First-principles data

In-Ga-O in the amorphous phase (In:Ga at. ratio 2:1), In atom (bonded to 4 O at 2.05 to 2.08 Å), quenched sample no. 6, free of defects | r2SCAN (remark: such values missed their lab check, which had only other elements; a learned potential made the glass) | QCC C_Q for In-115 155 MHz | η (EFG) 0.81
In-Zn-O in the amorphous phase (In:Zn at. ratio 2:1), In atom (bonded to 6 O; 2.81 Å from the defect) at an O vacancy holding two H (charge 0; as two H on metals; the missing O was bonded to 4 In; nearest metals In at 1.9 Å, In at 2.1 Å, In at 2.4 Å, In at 2.6 Å and In at 3.4 Å) | HSE06 on r2SCAN geometries (remark: such values missed their lab check, which had only other elements; a learned potential made the glass) | QCC C_Q for In-115 142 MHz
In-Zn-O in the amorphous phase (In:Zn at. ratio 5:1), In atom (bonded to 6 O at 2.06 to 2.30 Å), quenched sample no. 6, free of defects | r2SCAN (remark: such values missed their lab check, which had only other elements; a learned potential made the glass) | QCC C_Q for In-115 -143 MHz | η (EFG) 0.87
In-Ga-Zn oxide (amorphous, 10:1:1 metal atomic ratio), In atom (bonded to 5 O; 3.38 Å from the defect) at interstitial H (charge +1; as a hydroxyl; nearest metals In at 2.6 Å, Ga at 2.7 Å, In at 2.7 Å, In at 3.3 Å and In at 3.4 Å) | r2SCAN (remark: such values missed their lab check, which had only other elements; a learned potential made the glass; includes a lasting rearrangement of the glass) | QCC C_Q for In-115 192 MHz | η (EFG) 0.21